Simulation summary

r2SCAN+rVV10//rev-vdW-DF2 run on the reaction Rh(acac)(cod)* → Rh(cyclo[CH2CH2CHCHCH2CHCHCH])(acac)* + H* on Rh(211), acac: acetylacetonate, cod: 1,5-cyclooctadiene (remark: this method puts whole depositions too far uphill; the slab's lower magnetic state isn't used) finished: energy change of the surface reaction, each species adsorbed on its own = -1.45 eV
r2SCAN molecular dynamics run on HfO₂ (hafnium oxide), O primary knock-on atom (PKA), monoclinic baddeleyite structure, axes a < b < c, β = 99°, bonded to 3 Hf, 192-atom cell at 0 K, kicked along [-1 -0.35 0.36], 68° from pointing at a bonded neighbour, on a line that passes 0.8 Å from the Hf atom 3.5 Å ahead finished: maximum kinetic energy of any atom other than the PKA at a recoil energy of 11.9 eV = 0.7 eV, maximum kinetic energy of any atom other than the PKA at a recoil energy of 14.3 eV = 1.1 eV, maximum kinetic energy of any atom other than the PKA at a recoil energy of 17.2 eV = 1.5 eV, maximum kinetic energy of any atom other than the PKA at a recoil energy of 20.6 eV = 2.0 eV, maximum kinetic energy of any atom other than the PKA at a recoil energy of 24.8 eV = 2.4 eV, maximum kinetic energy of any atom other than the PKA at a recoil energy of 29.7 eV = 3.4 eV
r2SCAN ΔSCF on r2SCAN+rVV10 geometries run on W(110) (clean surface), Cl atom (in Cl4Mo; bonded to Mo, and to W of the surface; one of 2 alike) of the adsorbed product of the step MoCl5 → MoCl4* + Cl*, coverage = 0.88/nm2 (remark: not checked against measurements; the product may have lower forms) finished: BE(Cl 2p3/2) + Φ(adsorbate-free surface) − BE(Cl 2p3/2, Cl bonded to H in HCl gas) = -3.58 eV, initial-state contribution to the Cl 2p3/2 core-level shift relative to Cl bonded to H in gas-phase HCl, with the work function of the adsorbate-free surface added = 0.53 eV, final-state contribution to the Cl 2p3/2 core-level shift relative to Cl bonded to H in gas-phase HCl, with the work function of the adsorbate-free surface added = -4.11 eV
PBEsol ΔSCF on r2SCAN+rVV10 geometries run on Mo(110) (clean surface), N atom (bonded to 2 C, and to 2 Mo of the surface) of intact adsorbed imidazole, coverage = 0.89/nm2 (remark: its lab check passed, but had no case like this) finished: Fermi-referenced N 1s XPS binding energy calibrated to a single measured peak = 398.67 eV
BEEF-vdW on rev-vdW-DF2 geometries run on unmodified gold (111), ordered monolayer of the phosphonic acid C6H7O3P (R-PO(OH)2 → RPO3H* + ½ H2, R = phenyl), Γ = 3.43 molecules nm⁻², 1/cell (remark: this kind of calculation missed its lab check; such changes were mostly too negative; without the herringbone reconstruction) finished: change in work function after coating (Δφ) = -0.59 eV
r2SCAN+rVV10 run on bare Ru(0001), tricarbonyl(trimethylenemethane)ruthenium adsorbed on a full inhibitor layer of benzaldehyde (bound by benzaldehyde → C7H5O* + ½ H2; 2.5 per nm²), 1.57 nm² cell finished: shortest H···H distance between the molecule and an inhibitor = 2.21 Å, Ru height of the precursor above the pristine layer's top heavy atom = 0.3 Å, Q_Bader(adsorbate) = -0.01 e
transition-state theory on optB88-vdW//r2SCAN+rVV10 run on β-Si₃N₄(0001) with 6.0 OH/nm² and 6.0 NH/nm², reaction O-H* + Ru(EtCp)2 → O-Ru(EtCp)* + EtCpH (Ru(EtCp)2 = bis(ethylcyclopentadienyl)ruthenium) at a full inhibitor layer of bis(dimethylamino)dimethylsilane (bound by SiMe2(NMe2)2 + H* → SiC4H12N* + C2H7N; 2.0 per nm²), A = 1.50 nm², P = 10 Pa (remark: not checked against measurements; from a constrained structure, not a true saddle; the slab has a lower form; with estimated vibrations) finished: Ea(from adsorbed state, 250 °C) in the Arrhenius rate law = 4.07 eV, common logarithm of the forward reaction rate coefficient (per second, from the adsorbed state) at 250 °C = -26.0, log10 of the fraction of impinging molecules that react at 250 °C = -37.7
scalar-relativistic r2SCAN run on isolated neutral As–Cd atom pair, lowest-lying state found, taken as positive with the positive pole at Cd finished: dipole moment at a separation of 2.2 Å = 3.59 D, dipole moment at a separation of 2.4 Å = 0.36 D, dipole moment at a separation of 2.6 Å = 0.62 D
transition-state theory on ωB97M-V//r2SCAN+rVV10 run on amorphous SiO₂ surface with an OH density of 4.1 nm⁻², tricarbonyl(trimethylenemethane)ruthenium adsorbed on a full inhibitor layer of methanesulfonic acid (bound by MeSO3H + OH* → CH3SO3* + H2O; 3.4 per nm²), less one molecule per cell,, simulation cell cross-section 1.45 nm² (remark: not checked against measurements; one patch of a glass that a learned potential made; the slab has a lower form; with estimated vibrations) finished: Arrhenius parameter Ea of molecular desorption at 250 °C = 0.75 eV, decadic logarithm of the molecular desorption rate constant in s⁻¹ at 150 °C = 8.6, decadic logarithm of the molecular desorption rate constant in s⁻¹ at 250 °C = 10.3, decadic logarithm of the molecular desorption rate constant in s⁻¹ at 350 °C = 11.5
RPBE run on three-Ga-backed N dangling-bond trap near SiO₂ on polar-face GaN, 0.8 Å into the GaN from interface 2, the N face, (000-1), of GaN against SiO2, total charge 0, reaction: N• + H2 → N-H + H (remark: one path at one site in one model; a higher saddle may be missing; not checked against measurements) finished: ETS relative to neutral DB + H₂(g) = 0.98 eV
r2SCAN+rVV10 run on Pd single atom on defective free-standing 1H-MoSe₂ monolayer with a four-atom vacancy (1 Mo + 3 neighbouring Se) cut from the upper side, landing site when arriving from above, periodic 77-atom sheet finished: E_HOMO vs. vacuum level on the side with the atom = -5.35 eV, E_LUMO − E_vac (atom side) = -4.90 eV
PBEsol on r2SCAN geometries run on Cu in Fm-3m, Mg on Cu's site at the extrinsic stacking fault on (111) (remark: not checked against measurements) finished: segregation energy at the site closest to the fault plane (negative = bound) = -0.029 eV, minimum segregation energy among sites near the fault, negative if attractive = -0.032 eV
DFT-HSE06 run on diamond cubic Si in Fd-3m, B on Si's site next to interstitial Si, charge 0, spin 1/2, about Cs symmetry, nucleus: Si with 4 Si at 2.32 to 2.38 Å, 4.58 Å from the atom with the most spin (remark: this charge is never the stable one; rough, as it's sensitive to the k-mesh; the isotropic part lacks core polarization) finished: isotropic part of the ²⁹Si hyperfine tensor = -3.52 MHz, ²⁹Si anisotropic hyperfine parameter b (with A∥ = a + 2b) = -2.86 MHz
RPBE//r2SCAN+rVV10 run on GaN(0001), with OH on three in four of the top Ga atoms and H2O on the rest, reaction O-H* + MoO2Cl2 → O-MoO2Cl* + HCl (first ligand exchange), 1.05 nm² cell (remark: r2SCAN+rVV10 missed its lab check on barriers; a higher saddle may lie on the way; a lower path may exist; other bonds change too; the polar slab has an unscreened field) finished: ΔE‡ (from the adsorbed state) = 1.24 eV, transition-state energy relative to the separated reactants = 1.99 eV, barrier for the back reaction of the adsorbed products = 1.36 eV, maximum uphill energy along the full pathway through desorption, from any state to any later one = 1.99 eV
DFT-r2SCAN run on amorphous InGaZnO₄ (a-InGaZnO₄), O atom (bonded to 1 In, 1 Ga and 2 Zn; to 1 Ga and 2 Zn without the defect; 3.55 Å from the defect) at an O vacancy (charge +2; the missing O was bonded to 1 Ga and 3 Zn; nearest metals Zn at 2.1 Å, Zn at 2.1 Å, Ga at 2.1 Å, Zn at 2.3 Å and Ga at 3.1 Å) (remark: not checked against measurements; a learned potential made the glass; without the cell's charged background, about 0.2 eV higher per unit of positive charge; with the core hole its sign may differ) finished: initial-state O 1s core-level shift (CLS) from the mean O binding energy in the defect-free film = 0.31 eV, defect-induced initial-state shift in the O 1s binding energy of the same atom = 0.28 eV
rev-vdW-DF2//r2SCAN+rVV10 run on bare TiN(100) surface, reaction MoO2Br2 → MoO2Br* + Br* at a full inhibitor layer of acetylacetone (enol) (bound by Hacac → C5H7O2* + ½ H2; 3.4 per nm²), simulation cell cross-section 1.78 nm² (remark: not checked against measurements; from a constrained structure, not a true saddle; its electronic state is in doubt; the adsorbed precursor is ionized, so this holds only at about one per cell) finished: barrier height measured from the adsorbed state = 1.14 eV
PBEsol ΔSCF on r2SCAN+rVV10 geometries run on bare RuAl(110) surface, O atom (bonded to Al and 2 Ru of the surface) of adsorbed atomic O, coverage = 1.00/nm2 (remark: its lab check passed, but had no case like this) finished: Fermi-referenced O 1s XPS binding energy calibrated to a single measured peak = 530.11 eV
PBE0-D3(BJ)//ωB97X-D3(BJ) run on gas-phase ion-pair formation e⁻ + TeEtCl → TeCl⁻ + C2H5⁺ + e⁻ (remark: not checked against measurements) finished: thermochemical threshold Eth(0 K) = 8.05 eV
r2SCAN+rVV10 run on polar orthorhombic (Pca21) HfO₂ with Gd on 12.5% of the cation sites and compensating vacancies on 3.12% of the O sites, zero stress, one Hf₂₈Gd₄O₆₂ special quasirandom structure (SQS) finished: mass density = 10.083 g cm⁻³, effective polar-mode frequency = 289 cm^-1
r2SCAN-D4/SMD//B3LYP-D4 run on the aqueous cleavage of the Ge-Si bond of GeH(GeH3)2-SiH3 (a cluster model of SiGe) by F⁻, 3 further explicit waters, etchant at 1 mol/L, direct path with no adduct (remark: this method missed its lab check; ωB97M-V's barriers for Ge and SiGe are far above those from measured etch rates) finished: overall free-energy barrier ΔG‡ (25 °C, largest climb from the reactants or any earlier minimum) = 180.3 kJ mol⁻¹, log10 of the Eyring rate constant per bond (s⁻¹) at 25 °C and 1 M etchant = -18.8
DFT-r2SCAN run on AlN with dual cation substitution by Mg (8.33%) and Zr (8.33%) in the layered-hexagonal (h-BN-type) phase, layers held planar, zero stress, one Al₄₀Mg₄Zr₄N₄₈ special quasirandom structure (SQS) (remark: not checked against measurements) finished: energy relative to the wurtzite-type (B4) structure = 159.5 meV per formula unit
DFT-HSE06 run on corundum (alumina), Feᵢ defect, charge -1, spin 1/2, about C1 symmetry, nucleus: Fe with 3 O at 1.86 to 2.08 Å and 3 Al at 2.14 to 2.26 Å, part of the defect and with the most spin (remark: this charge is never the stable one) finished: spin density integrated over the atom's Voronoi cell = 1.213 electrons, net s-electron spin within the atom's projector augmented-wave sphere = -0.003 electrons, local p-channel spin population (PAW-sphere projection) = -0.001 electrons, Nd↑ − Nd↓ in the atom's PAW sphere = 1.204 electrons
r2SCAN+rVV10 run on clean (101̄0) face of GaN, reaction Zn (adatom) + Ga (top layer) → Zn (top layer) + Ga (adatom) (incorporation of an adatom), periodic surface cell, 1.32 nm² (remark: not checked against measurements) finished: E_incorp (negative if energetically favourable) = -0.11 eV
r2SCAN-D4//ωB97X-D3(BJ) run on gas-phase dissociative electron attachment e⁻ + Ru(allyl)I(CO)2 → Ru(allyl)(CO)2⁻ + I (remark: not checked against measurements) finished: thermochemical threshold Eth(0 K) = 0.43 eV